Calculated properties

Formula  Symmetry  Case  Method  Remark  Result
Ga4Al4TeSe7  P3m1  +1% uniaxial strain along [11-20]  PET-MAD-S 1.6+D3(BJ) (machine-learned potential)  without LO-TO splitting  highest zone-center phonon frequency 440 cm⁻¹
Ta3Cr  P4/mmm  -  HSE06  -  computed band gap 0.00 eV
CuCdAlS3  Cm  -  PBEsol  -  mean electron effective mass 0.16 electron masses
Mn3Pt2  P4/mmm  on the lattice of Mn3Ni2  OFR2  -  density of states within about 0.2 eV of the Fermi level 0.819 states/eV per atom; spin polarisation near the Fermi level 25.44 %; largest spin moment on one atom 3.533 μB
YSH  P63/mmc  -  HSE06  -  volume 15.0 Å³ per atom
Nb6PdPt  Pm-3  -  PET-OMAD-S (machine-learned potential)  -  shear modulus (Hill average) 72.05 GPa; Young's modulus (Hill average) 191.6 GPa; highest zone-centre vibration of the computed cell 253.4 cm⁻¹; energy of mixing from Nb3Pt and Nb3Pd in the Pm-3n structure -1.016 meV/atom; Poisson's ratio (Hill average) 0.330; longitudinal speed of sound in a polycrystal 5.185 km/s
NbRh  Pm-3m  -  MS2  -  formation energy -0.18 eV per atom
VCr3B2  Fmm2  -0.8% uniaxial strain along [001]  HSE06  -  computed band gap 0.00 eV
Al4GaN3O3  Pmm2  -  LDA  doubtful  hole mass (harmonic mean over directions) 2.313 m_e
La2OsPd  Amm2  -  HISS  -  computed band gap 0.00 eV
Sn2PbSi  C2  -  LDA  -  bulk modulus 50 GPa
Sr4MgS5  I4/mmm  -  PET-MAD-S 1.6 (machine-learned potential)  -  elastic constant C44 28.76 GPa; Poisson's ratio (Hill average) 0.230; longitudinal speed of sound in a polycrystal 5.441 km/s; transverse speed of sound in a polycrystal 3.221 km/s; elastic Debye temperature 359.0 K
Pd4S  P-42_1c  +2.4% uniaxial strain along [100]  PET-OMat-S (machine-learned potential)  without LO-TO splitting  highest zone-center phonon frequency 297 cm⁻¹
Mg2Zn3O5  I4/mmm  +3% biaxial strain in the (001) plane  PET-OMAD-S+D3(BJ) (machine-learned potential)  -  energy relative to the unstrained cell 14.14 meV/atom; mean in-plane stress, positive in tension 7.298 GPa
SnSiGe2  P3m1  -  PBEsol  -  volume 24.7 Å³ per atom
CsRbK2Cd4As4  C2/m  -  PBEsol  -  density 4.662 g/cm³; mean distance to the nearest neighbour 2.964 Å; lattice constant a 22.45 Å; lattice constant b 4.530 Å; lattice constant c 7.809 Å; β of the conventional cell 110.2 °
Sc2AuGa3  P3m1  -  SOGGA  -  density of states within about 0.2 eV of the Fermi level 0.304 states/eV per atom
pyrochlore Ca2Ta2O7  -  -4.5% uniaxial strain along [111]  PBEsol  -  computed band gap 2.31 eV
Ag2AcLaSe4  P2/m  -  DSH  -  computed smallest direct gap 3.111 eV
Ba2NiHg  R3m  -  r2SCAN  without LO-TO splitting  highest zone-center phonon frequency 130 cm⁻¹
CaY2SnN  P4/mmm  -  rSCAN  -  density of states within about 0.2 eV of the Fermi level 0.396 states/eV per atom
TaGe  Cmcm  -  r2SCAN  -  formation energy -0.05 eV per atom
NbSe2IBr  P-1  -  r2SCAN+D3(BJ)  doubtful  hole mass (harmonic mean over directions) 1.485 m_e
BaSrZn4  P6/mmm  -  PET-OMat-S (machine-learned potential)  -  formation energy -0.24 eV per atom